{"compound": "ordered Cd₀.₅Hg₀.₅SnS", "space_group": "Pm, no. 6", "method": "PBEsol", "energy relative to the composition-weighted average of HgSnS and CdSnS in their P21/m forms [meV per atom]": -0.328}